Computed values

TlPuO₄ [P2₁/c] | r2SCAN+U | net magnetic moment μ 0.00 μB per atom
heptachromium tricarbide [Pnma] | DFT (r2SCAN) | net magnetic moment μ 0.00 μB per atom
Tl₂PbCu(NO₂)₆ [Fmmm] | r2SCAN+U | net magnetic moment μ 0.00 μB per atom
Li₆RuN₄ [P4₂/nmc] | DFT (r2SCAN) | net magnetic moment μ 0.00 μB per atom